Computed values

compound & case & method & remark & result \\
\hline
vacuum-separated HfO$_{2}$ (101) slab containing 6 cation planes and constructed from the non-centrosymmetric orthorhombic structure (space group Pca2_1) & polarization along c, 1 F⁻ adsorbed on the positive surface and 1 O replaced by F on the negative surface per 36 Å² cell & r2SCAN on r2SCAN+rVV10 geometries & not checked against measurements; the bare film is only metastable & reaction energy per pair of surface charges added to the bare film, consuming HF and releasing H$_{2}$O (negative = favorable) -4.369 eV \\
Ge-Ge bond-breaking attack of OH⁻(aq) on the Ge(OH)$_{2}$F-GeH$_{3}$ cluster model of germanium & 3 extra explicit H2O, [etchant] = 1 M, associative pathway & r2SCAN-D4/SMD//B3LYP-D4 & this method missed its lab check; ωB97M-V's barriers for Ge and SiGe are far above those from measured etch rates & ΔG‡ at 25 °C (maximum rise in G from the reactants or any prior minimum) 87.9 kJ/mol; lg(k/s⁻¹) per bond from Eyring theory at 25 °C and c(etchant) = 1 mol/L -2.6 \\
bare Co(0001) surface & ordered monolayer of the alcohol C10H5F17O (R-OH → RO* + ½ H2, R = 1H,1H,2H,2H-perfluorodecyl), 2.72 molecules/nm², 1 per cell & r2SCAN+rVV10 on rev-vdW-DF2 geometries & this kind of calculation missed its lab check; such changes were mostly too negative & work function change upon coating -0.83 eV \\
gaseous B(NH3) & name: ammineboron & binary-encounter-Bethe (BEB) theory on G0W0 levels//ωB97X-D3(BJ) & this method missed its lab check & σ$_{max}$ (total electron-impact ionization) 6.65 Å² \\